DFT results

Formula & Space group & Functional & Remark & Energy relative to the composition-weighted average of VSi$_2$ and VGe$_2$ in their P6222 forms [meV/atom] \\
\hline
VSiGe & P3$_2$12 & OFR2 & doubtful: it includes the strain energy of another functional's geometry & 32.96 \\